Calculated properties

Compound & Space group & System & Theory & Remark & Result \\
\hline
ZrRuIrSi2 & I-4m2, #119 & using the ZrRuCoSi2 cell parameters & HISS & - & density of states within about 0.2 eV of the Fermi level 0.279 states/eV per atom \\
HfZr2Ti3N6 & C2/m, #12 & - & rev-vdW-DF2 & - & density of states within about 0.4 eV of the Fermi level 0.395 states/eV per atom \\
LuBiO3 & R3c, #161 & - & rVV10 & - & formation energy -2.6 eV/atom \\
Hg3S2Se & Immm, #71 & using the Cd3S2Se cell parameters & vdW-DF3-opt2 & - & density of states within about 0.2 eV of the Fermi level 0.463 states/eV per atom \\
CaN2Cl2 & C2/m, #12 & biaxial ε_∥ = +2.4%, (001) plane & HSE06+D3 & doubtful: two programs disagree under rVV10 & lattice constant c 9.010 Å; shortest distance from N to its first shell of neighbours 1.102 Å; longest distance from N to its first shell of neighbours 1.102 Å \\
AgHgSc2Au4Si4 & Imm2, #44 & - & PBEsol & - & density of states within about 0.4 eV of the Fermi level 0.352 states/eV per atom; shear modulus (Hill average) 35.75 GPa; Young's modulus (Hill average) 97.07 GPa; highest zone-centre vibration of the computed cell 352.4 cm⁻¹; energy of mixing from HgScAu2Si2 and AgScAu2Si2 in the P-6m2 structure 9.494 meV/atom; Poisson's ratio (Hill average) 0.357 \\
Sr2HfPtO6 & C2/m & +3% biaxial strain in the (001) plane, other dimensions held & r2SCAN+D3(BJ)-ATM & - & mean electronic relative permittivity 5.229; long-wavelength refractive index (mean over directions) 2.287 \\
Hf2PdSi2 & Immm, #71 & at p = 3 GPa & r2SCAN & - & lattice constant a 3.771 Å; lattice constant b 5.341 Å; lattice constant c 8.043 Å; density 10.65 g/cm³; mean distance to the nearest neighbour 2.519 Å; shortest distance from Si to its first shell of neighbours 2.334 Å \\
La3ScO & Pm-3m & - & WC & - & density of states within about 0.2 eV of the Fermi level 0.890 states/eV per atom \\
Ir3PtRh4 & R-3m, #166 & - & r2SCAN & - & density 17.44 g/cm³; mean distance to the nearest neighbour 2.709 Å; lattice constant a 5.419 Å; lattice constant c 13.29 Å; mean distance from Ir to its 12 nearest neighbours 2.711 Å; mean distance from Pt to its 12 nearest neighbours 2.711 Å \\
B2 AuMg & Pm-3m & +1.5% biaxial strain in the (001) plane & EAM (force field) & - & lowest optical phonon at the zone centre (negative if imaginary) 246.1 cm⁻¹ \\
Sr2ScTaO6 & P4/mmm & - & HSE06 & without LO-TO splitting & highest zone-center phonon 864 cm-1 \\